DFT results

| Compound | Space group | Case | Functional | Remark | Result |
|---|---|---|---|---|---|
| tetragonal (P42/nmc) ZrO<sub>2</sub> doped with Al on 6.25% of the cation sites, with compensating vacancies on 1.56% and uncompensated vacancies on 1.56% of the O sites | - | σ = 0, single SQS configuration, Zr<sub>30</sub>Al<sub>2</sub>O<sub>62</sub> | LDA | the same calculation in r2SCAN+rVV10 missed its lab check | energy relative to the polar o-phase (Pca2_1) -3.6 meV per formula unit |
| orthorhombic Sb<sub>2</sub>Se<sub>3</sub> | Pnma | Na<sub>Sb</sub>, Wyckoff position 4c, coordinated by 6 Se at an average distance of 2.95 Å | HSE06 | a further charge may be stable | maximum stable charge state 0.00 e; lower limit of the stable charge states -2 e |
| Ru | P6<sub>3</sub>/mmc | Mg substituting for Ru at the I2 intrinsic stacking fault on (0001) | RPBE on r2SCAN geometries | not checked against measurements; the reference site may not be converged | ΔE<sub>seg</sub> (site adjacent to the fault plane, nearest position, negative = segregation favored) -0.530 eV |
| monoclinic (P21/c) Hf0.5Zr0.5O2 with Lu on 6.25% of the cation sites and Ta on 6.25% of the cation sites | - | stress-free, one quasi-random Hf14Zr14Lu2Ta2O64 cell | r2SCAN+rVV10 | not checked against measurements | energy relative to the polar o-phase (Pca2_1) -35.4 meV per formula unit |
| otherwise H-covered Si(001)-2×1, with its top layer of Ge | - | reaction Cl* + H* → HCl(g) (recombinative desorption) at neighbouring atoms of two dimers in one row (Ge-Cl and Ge-H), 2.36 nm² cell | RPBE//r2SCAN+rVV10 | not checked against measurements | reaction energy to the separated products 1.92 eV |
| N_O in amorphous In-Ga oxide (In:Ga = 3:1) | - | where the host O had one 2.01 Å bond to Ga and three bonds to In of 2.07, 2.08 and 2.28 Å | HSE06 | a learned potential made the glass; not checked against measurements, and a related check on crystals missed; a single hole may be bound too weakly; one site in one model | donor ionization energy (1+/0) 0.29 eV; trap depth E<sub>c</sub> − E<sub>t</sub> (0/1-) 0.92 eV; trap level E<sub>t</sub> − E<sub>v</sub> (1+/0) 1.92 eV; acceptor ionization energy (0/1-) 1.29 eV |
| hydroxylated α-Al<sub>2</sub>O<sub>3</sub>(0001) slab carrying 15.3 bridging OH groups per square nanometer of surface | - | C atom (in C3H9Al, which has no bond to the surface; bonded to 3 H and Al; one of 3 alike) of the adsorbed product of the step O-SiMe3* + Al2Me6 → O-Al2Me5* + SiMe4 (earlier: SiMe3(NMe2) binds at O-H and loses NMe2 as HNMe2), surface coverage 0.73 nm⁻² | r2SCAN+rVV10 | the product may have lower forms | distance from C to its nearest bonded H neighbour 1.09 Å; maximum C–H bond length 1.10 Å; r(C-Al) 1.97 Å; vertical position with respect to the top non-H surface atom prior to adsorption 3.1 Å |
| single Co adatom on the Co(10-10) surface | - | - | transition-state theory on r2SCAN+rVV10 with RPBE's prefactor | this method missed its lab check on barriers; the prefactor is assumed, and may be tenfold off | rate constant k<sub>ex</sub>(25 °C) per path for exchange with a surface atom 6.2e-05 s⁻¹; rate constant k<sub>ex</sub>(100 °C) per path for exchange with a surface atom 0.15 s⁻¹; rate constant k<sub>ex</sub>(250 °C) per path for exchange with a surface atom 1100 s⁻¹; rate constant k<sub>ex</sub>(400 °C) per path for exchange with a surface atom 150000 s⁻¹ |